- ramsdellite titania (Pnma), (100) biaxial strain, ε∥ = +2%, ε⊥ = 0: DFT-HSE06 computed VBM–CBM gap 4.05 eV [observed: unstrained TiO2 (phase not stated): band gap 3.22 eV]
- K2Pb2AsP (R3m): GW (G₀W₀@PBE) computed VBM–CBM gap 0.44 eV
- PdSe2 (palladium diselenide) (P2_1/c), (010) biaxial strain, ε∥ = -3%, ε⊥ = 0: optPBE-vdW computed VBM–CBM gap 0.29 eV [observed: unstrained PdSe2 (Pbca): band gap 0.4 eV (thermal gap)]
- C8H12S4 (P-1): rVV10 computed VBM–CBM gap 1.39 eV